low-cristobalite SiO₂ (101) facet terminated by single silanols at 4.9/nm², surface O atom (bonded to H and Si, and to Nb of the adsorbate; donating an H bond to O; level with the adsorbate-free surface's top heavy atom) beside intact adsorbed NbF5, adsorbed at an areal density of 0.61/nm²
functional: HSE06 ΔSCF on r2SCAN+rVV10 geometries
remark: its lab check passed, but had no case like this
O 1s XPS peak position on a binding-energy scale zeroed at the adsorbate-free surface's vacuum level and calibrated with one measured line: 539.69 eV
O 1s BE shift from the substrate signal: 1.74 eV

bare alpha-Al₂O₃ (0001), O atom (bonded to C, and to Al of the surface) of intact adsorbed HCOOH, adsorbed at an areal density of 0.73/nm²
functional: PBEsol ΔSCF on r2SCAN+rVV10 geometries
remark: at best metastable, as a reacted form is lower; less sure, as electrons probably drifted into a level that the hole pulls down
O 1s XPS peak position on a binding-energy scale zeroed at the adsorbate-free surface's vacuum level and calibrated with one measured line: 539.53 eV
O 1s BE shift from the substrate signal: 4.06 eV

HfO₂(1̄11) (monoclinic, hydroxylated, 2.3 terminal OH nm⁻² + 2.3 bridging OH nm⁻²), O atom (in C5HF6O2; bonded to C, and to Hf of the surface; one of 2 alike) of reacted hexafluoroacetylacetone (enol) (split into C5HF6O2 (on Hf) and H (on O)), adsorbed at an areal density of 0.76/nm²
functional: HSE06 ΔSCF on r2SCAN+rVV10 geometries
remark: its lab check passed, but had no case like this; other products may be lower
O 1s XPS peak position on a binding-energy scale zeroed at the adsorbate-free surface's vacuum level and calibrated with one measured line: 537.18 eV
O 1s BE shift from the substrate signal: 1.98 eV